Formula; Symmetry; Functional; Remark; Enthalpy of formation [eV per atom]
InPtY2; P4/mmm; hybrid DFT (HSE06); doubtful: it includes the strain energy of another functional's geometry; -1.0
W2TaTi; Imm2; DFT (PBEsol); -; -0.1
MgPb2Sn2S5; R3m; MACE-MPA-0 (machine-learned potential); -; -0.6
AuPt3La; Imm2; hybrid DFT (HSE06); -; -0.6
ZnRh9Nb2; P4/mmm; DFT (PBEsol); -; -0.4
Bi2EuCa3Sb4; Cm; DFT (PBEsol); -; -0.8
CdNa2Cl4; Cmmm; SCAN+rVV10; -; -1.8
Ni3Sc2Si; P6_3/mmc; SOGGA; doubtful: it includes the strain energy of another functional's geometry; -0.8